Ta2Si3C5 in P3m1, -0.75% uniaxial strain along [0001]
functional: DFT (LDA)
calculated electronic band gap: 0.00 eV

LuO in P6₃/mmc, using the ScO cell parameters
functional: MS-B86bl
calculated electronic band gap: 0.00 eV

TaTiGe in Pmmn
functional: hybrid DFT (HSE06)
calculated electronic band gap: 0.00 eV

M'-TaGdO₄, under biaxial strain of +2% in the (001) plane
functional: hybrid DFT (HSE06)
calculated electronic band gap: 5.75 eV